DFT results

- tetragonal pentavanadium trisilicide: revPBE+D3 spin moment of V 0.00 μB
- A15 vanadium-gallium: vdW-DF-cx spin moment of V 0.00 μB
- rock-salt vanadium(II) oxide: optB86b-vdW spin moment of V 1.07 μB
- orthorhombic VIr: PBE+D3 spin moment of V 0.00 μB
- lacunar spinel GaV₄Se₈ (F4̄3m, #216): SCAN spin moment of V 1.28 μB
- Rh₂VSn (I4/mmm, #139): DFT-LDA spin moment of V 0.92 μB
- NaV₂O₄ (C2/c, #15): GGA-PBE spin moment of V 1.00 μB
- D022 VPt₃: RPBE spin moment of V 1.01 μB, spin moment of Pt 0.06 μB [observed: VPt3 (phase not stated): ordered moment 1 μB (for V, 1.7 K, atomically ordered)]
- KV₄O₁₀ (Cmcm, #63): HSE spin moment of V 0.39 μB
- Ru2VGe (Fm-3m): optB88-vdW spin moment of V 0.98 μB
- Pb2(VO)3(SeO3)5 (Pnma): r2SCAN0 spin moment of V 0.73 μB
- natalyite (NaVSi₂O₆): PBE+D3 spin moment of V 1.44 μB
- VCl3 (R-3): r2SCAN+U+rVV10 spin moment of V 1.75 μB
- cubic vanadium(III) nitride: vdW-DF-cx spin moment of V 0.00 μB
- MoPt2-type VPt₂ (Immm, #71): AM05 spin moment of V 0.00 μB
- hexavanadium tridecaoxide (C2/m, #12): LAK spin moment of V 0.80 μB, spin moment of O 0.16 μB